First-principles data

| compound | space group | functional | computed electronic band gap [eV] |
|---|---|---|---|
| NbW | Cmmm | DFT-LDA | 0.00 |